r2SCAN gives an O atom (bonded to 1 In, 1 Ga and 1 Zn; 3.24 Å from the defect) at an O vacancy (charge +2; the missing O was bonded to 1 In and 2 Ga; nearest metals In at 2.4 Å, Ga at 2.4 Å, Zn at 2.7 Å, Zn at 2.8 Å and Zn at 3.0 Å) in amorphous In-Ga-Zn oxide (In:Ga:Zn = 1:2:1) (remark: not checked against measurements; a learned potential made the glass; without the cell's charged background, about 0.2 eV higher per unit of positive charge; with the core hole its sign may differ) an initial-state chemical shift of the O 1s binding energy from its mean in the defect-free film of -0.16 eV and an initial-state O 1s core-level shift (CLS) from the same atom's binding energy in the pristine structure of -0.21 eV.

r2SCAN on HSE06 geometries gives Mn on Hf's site in HfZrO4 (Pc) (polar orthorhombic phase, Hf and Zr in alternate (001) planes, charge +1, spin 2, about C1 symmetry, nucleus: O with 1 Mn at 1.97 Å, 1 Zr at 2.41 Å and 1 Hf at 2.51 Å, 1.97 Å from the atom with the most spin) (remark: a state with opposed spins is lower; the ground state is unsure; in a test radical the isotropic part was over 25% off the all-electron value) an isotropic ¹⁷O HFCC of -23.5 MHz and an axial component of the ¹⁷O hyperfine tensor, (A∥ − A_iso)/2 of -27.5 MHz.